Within GW (G0W0 from PBE), AlGa$_5$N$_6$ (P3m1) ((0001) biaxial strain, ε = -1.2%) is found to have a calculated energy gap of 3.5 eV.
Within AM05, LuO$_6$Pb$_2$Sb (P4/mmm) is found to have a calculated energy gap of 0.3 eV.
O$_4$TaTi (I$\bar{4}$m2) (+1.5% strain applied along the [100] axis) was studied in DFT (PBE), where its volume equals 13 Å³/atom.
Within PET-OMat-S (machine-learned potential), PdPtTi$_6$ (P4/mmm) is found to have a volume of 16 Å³/atom.
Within DFT-LDA, Cu$_5$NiSn$_2$ (Pmm2) (+1.2% strain applied along the [001] axis) is found to have a density of states within about 0.2 eV of the Fermi energy of 0.333 states/eV per atom and a uniaxial stress (+ tensile, − compressive) of 0.962 GPa.
Within PBE+D3(BJ), CdO$_6$Sn$_2$Zn$_3$ (Pmm2) (at a pressure of 6 GPa) is found to have a lattice constant a of 3.202 angstrom, a unit-cell edge length b of 14.23 angstrom, a c lattice constant of 3.262 angstrom, a density ρ of 7.173 g cm⁻³ and a mean NN distance of 2.070 angstrom.
PtTe2 (P-3m1) (+2% uniaxial strain along [0001]) was studied in r²SCAN+D3(BJ), where its lowest zone-center optical phonon frequency (negative if imaginary) equals 107.6 cm-1.
Al$_3$La$_2$O$_9$Y (Cmmm) (at a pressure of 6 GPa) was studied in DFT (PBEsol), where its calculated energy gap equals 3.2 eV.
Within DFT (PBEsol), AlAs$_5$Ga$_3$In (C2) (C2 ordered phase, 50% dissimilar pairs) is found to have a volume of 24 Å³/atom.
HfNb$_2$O$_9$Pb$_3$ (Cmmm) ((001) biaxial strain, ε = -2.4%) was studied in DFT (PBE), where its volume equals 14 Å³/atom.
trigonal Se (P3221) (+1% biaxial strain in the (0001) plane) was studied in PBE+D3(BJ), where its lowest zone-center optical phonon frequency (negative if imaginary) equals 123.0 cm-1.
Within LDA (VWN), WC-type molybdenum phosphide (-1.6% strain applied along the [0001] axis) is found to have a density of states within about 0.2 eV of the Fermi energy of 0.397 states/eV per atom and a Fermi-surface average of v$_F$ of 6.154 10⁵ m/s.
Within DFT (PBE), K$_2$MoO$_6$Os (P4/mmm) is found to have a heat of formation of -1.7 eV per atom.
Co$_2$O$_4$PtSn (C2/m) ((001) biaxial strain, ε = +0.8%) was studied in PET-OMAD-S (machine-learned potential), where its energy relative to the unstrained structure equals 1.530 meV/atom and its direction-averaged in-plane stress σ$_{ip}$ (positive for tension) equals 2.838 GPa.
Within DFT (PBE), Cu$_2$FN (P$\bar{4}$m2) (+2.4% strain applied along the [110] axis) is found to have a lattice constant a of 2.949 angstrom, a c lattice constant of 5.593 angstrom, a density ρ of 5.471 g cm⁻³, a mean NN distance of 1.962 angstrom, a shortest center-to-vertex distance in the N coordination polyhedron of 1.886 angstrom and a longest N–neighbour distance in the first coordination sphere of 1.886 angstrom.
An isolated sheet of SnTe$_4$Zr was studied in DFT (PBE), where its calculated energy gap equals 0.0 eV.